Au3AlSn2 [Pm] was studied in DFT (r2SCAN), where its interband ε2 (3 eV) equals 9.5 and its interband ε2 (5 eV) equals 4.0.

Within DFT (r2SCAN), YNi4Sn12 [Im-3, No. 204] is found to have an interband ε2 (3 eV) of 17 and an interband ε2 (5 eV) of 5.2.

Within DFT (r2SCAN), TaPdPt4 [C2/m, No. 12] is found to have an interband ε2 (0.5 eV) of 70, an interband ε2 (0.75 eV) of 50, an interband ε2 (1 eV) of 39, an interband ε2 (1.25 eV) of 34, an interband ε2 (1.5 eV) of 31 and an interband ε2 (2 eV) of 32.

Within DFT (r2SCAN), Y2Cu3Zn2 [C2/m] is found to have an interband ε2 (0.5 eV) of 86, an interband ε2 (0.75 eV) of 60, an interband ε2 (1 eV) of 40, an interband ε2 (1.25 eV) of 26, an interband ε2 (1.5 eV) of 19 and an interband ε2 (2 eV) of 13.

YbAg2 [Imma, No. 74] was studied in DFT (r2SCAN), where its interband ε2 (0.5 eV) equals 125, its interband ε2 (0.75 eV) equals 62, its interband ε2 (1 eV) equals 34, its interband ε2 (1.25 eV) equals 25, its interband ε2 (1.5 eV) equals 18 and its interband ε2 (2 eV) equals 15.

Within DFT (r2SCAN), Sc3Pt [Pnma, No. 62] is found to have an interband ε2 (0.5 eV) of 43, an interband ε2 (0.75 eV) of 28, an interband ε2 (1 eV) of 25, an interband ε2 (1.25 eV) of 26, an interband ε2 (1.5 eV) of 25 and an interband ε2 (2 eV) of 19.

MnCr2IrO8 [Cmmm, No. 65] was studied in r2SCAN+U, where its interband ε2 (3 eV) equals 4.3 and its interband ε2 (5 eV) equals 6.2.

Y2Mg3In4 [Cmce, No. 64] was studied in DFT (r2SCAN), where its interband ε2 (3 eV) equals 14 and its interband ε2 (5 eV) equals 5.4.

Ag4OF2 [I4/mmm, No. 139] was studied in DFT (r2SCAN), where its interband ε2 (3 eV) equals 3.6 and its interband ε2 (5 eV) equals 3.9.

VAgAu2 [P4/mmm, No. 123] was studied in DFT (r2SCAN), where its interband ε2 (3 eV) equals 8.0 and its interband ε2 (5 eV) equals 5.4.

Pd5Sn2 [Cccm, No. 66] was studied in DFT (r2SCAN), where its interband ε2 (3 eV) equals 9.8 and its interband ε2 (5 eV) equals 5.9.

Within DFT (r2SCAN), Mg2InGa [P4/mmm] is found to have an interband ε2 (3 eV) of 9.7 and an interband ε2 (5 eV) of 1.5.